DFT results

compound & functional & electron Fröhlich coupling constant α & large-polaron binding energy Ep (electrons) [meV] & mp* (large electron polaron) [m_0] & Fröhlich αh & Fröhlich polaron binding energy for holes [meV] & m_pol* (large hole polaron) [m_0] \\
\hline
downeyite (selenious anhydride) & r2SCAN+rVV10 & 1.83 & 123.2 & 1.026 & 2.75 & 187.8 & 2.882 \\